Simulation summary

SCAN predicts that GaIn3As2BiSb in Cm (remark: doubtful: it includes the strain energy of another functional's geometry) has a ΔHf of -0.20 eV/atom.